DFT results

interstitial H near the HfO2–InP(001) interface (In-terminated InP), 4.5 Å into the InP from interface 2, the lower cation-terminated (001) face of InP against HfO2, bonded to 1 H at charge +1, bonded to 1 In at charge -1 | HSE06 (remark: one site in one model; this method missed its lab check) | Fermi-contact term A_iso for In-115, atom of highest spin density, q = 0 4385.9 MHz
interstitial H near the Al2O3–InP(001) interface (In-terminated InP), 1.7 Å into the InP from interface 2, the lower cation-terminated (001) face of InP against Al2O3, bonded to 1 P at charge +1, bonded to 1 P at charge -1 | HSE06 (remark: one site in one model; this method missed its lab check) | Fermi-contact term A_iso for In-115, atom of highest spin density, q = 0 6912.2 MHz
an As vacancy near the interface of Al2O3 on As-terminated In0.5Ga0.5As(001), 9.7 Å into the In0.5Ga0.5As from interface 1, the upper As-terminated (001) face of In0.5Ga0.5As against Al2O3, at a site bonded to 2 Ga + 2 In | HSE06 (remark: one site in one model; this method missed its lab check) | Fermi-contact term A_iso for In-115, atom of highest spin density, q = -2 1902.1 MHz